Computed values

We ran r²SCAN on WC-type NbN (-3% biaxial strain in the (0001) plane) and found that its lattice constant a is 2.864 Å, its lattice parameter c is 2.909 Å, its volumetric mass density is 8.589 g/cc, its mean nearest-neighbor separation is 2.202 Å, its shortest bond length from N to its first coordination sphere is 2.202 Å and its longest N bond length in the first coordination shell is 2.202 Å. When unstrained NbN (WC type, P-6m2) is measured, a = 2.95, c = 2.772 Å (N-deficient, NbN0.80-NbN0.90). When unstrained NbN (fcc, Fm-3m) is measured, the density is 8.41 g/cm³ (from lattice parameter).
When TiSnS2Se2 (space group P3m1) is calculated with rev-vdW-DF2, the enthalpy of formation is -0.83 eV per atom.
When ordered Ga₀.₅Al₀.₅N (space group #156) is calculated with GW (G0W0@PBE), the computed VBM–CBM gap is 3.89 eV.
We ran PBEsol on CsCl-type AlNi (+2.4% uniaxial strain along [001]) (remark: without LO-TO splitting) and found that its top zone-centre optical mode is 302 cm⁻¹.
When Ni₂Pd (space group #15) (-1.6% biaxial strain in the (010) plane) is calculated with PBEsol, the electronic DOS in a window of about ±0.2 eV centered on the Fermi energy is 1.574 states/eV per atom, the spin polarisation near the Fermi level is -80.08 %, the maximum local spin moment is 0.770 Bohr magnetons, the elastic strain energy is 7.715 meV atom⁻¹ and the average in-plane normal stress (+ tensile, − compressive) is -6.272 GPa.
When BaPbZr2O6 (space group Pmm2) is calculated with PBEsol+U, the electron band mass is 0.68 m_e.
When Pb2SSe (space group R-3m) is calculated with PET-MAD-S 1.6 (machine-learned potential), the enthalpy of formation is -0.69 eV per atom.
We ran PET-OMAD-S (machine-learned potential) on NiPdGe₂ (space group #11) (+4.5% biaxial strain in the (010) plane) and found that its cell volume per atom is 14.7 A^3/atom.
We ran PBE on NiRhCo₂P₂ (space group #189) (+1% uniaxial strain along [0001]) and found that its cell volume per atom is 11.7 A^3/atom.
We ran LDA on ordered W₀.₅Mo₀.₅O₃ (space group #25) (remark: doubtful: it includes the strain energy of another functional's geometry) and found that its enthalpy of formation is -2.32 eV per atom.
When a sheet of Tl₂O (-1.5% biaxial strain in its plane) is calculated with r²SCAN, the elastic strain energy is 3.135 meV atom⁻¹ and the average in-plane stress σ2D (+ tensile, − compressive) is -0.810 N/m.
We ran SevenNet-0 (machine-learned potential) on ordered In₀.₇₅Ga₀.₂₅P (space group #215) and found that its G_VRH is 27.52 GPa, its Hill-averaged Young's modulus is 71.46 GPa, its single-crystal elastic constant C11 is 91.01 GPa, its single-crystal elastic constant C12 is 43.02 GPa, its single-crystal elastic constant C44 is 30.16 GPa and its ν_VRH is 0.298.
When PbSi7C8 (space group P3m1) is calculated with HSE06@PBE, the computed VBM–CBM gap is 0.91 eV.
We ran MACE-MPA-0 (machine-learned potential) on MoW₂Si₆ (space group #21) (-1.5% uniaxial strain along [001]) and found that its cell volume per atom is 13.3 A^3/atom.
We ran PBEsol on high tridymite (SiO₂) (+4.5% shear strain between [1-100] and [11-20]) and found that its electron band mass is 0.59 m_e. In the lab, SiO2 (amorphous) shows an electron mass of 0.5 m_e (film, tunnelling effective mass, thermally grown thin oxide, Fowler-Nordheim tunnelling).
When GaS (space group #160) is calculated with PBEsol+D3(BJ), the electron band mass is 0.39 m_e.